* sapphire (Al2O3), complex of germanium replacing aluminum and germanium replacing aluminum (Ge_Al–Ge_Al), charge -1, spin 1/2, about C1 symmetry, nucleus: O with 3 Al at 1.83 to 1.94 Å and 1 Ge at 2.05 Å, 2.05 Å from the atom with the most spin: r2SCAN on HSE06 geometries (remark: this charge is never the stable one; in a test radical the isotropic part was over 25% off the all-electron value) isotropic ¹⁷O hyperfine coupling a -135 MHz, axial ¹⁷O hyperfine coupling b (A∥ = a + 2b) -20.7 MHz
* monoclinic HfO2, complex of zirconium replacing hafnium and nitrogen in an interstitial position (Zr_Hf–N_i), charge +2, spin 1/2, about C1 symmetry, nucleus: O with 1 N at 1.35 Å and 3 Hf at 2.21 to 2.43 Å, 1.35 Å from the atom with the most spin: DD-PBE0 on HSE06 geometries isotropic ¹⁷O hyperfine coupling a -16.0 MHz, axial ¹⁷O hyperfine coupling b (A∥ = a + 2b) -26.5 MHz, quadrupole coupling eQVzz/h of ¹⁷O -11.4 MHz, net spin on the atom (in its Voronoi cell) 0.139 electrons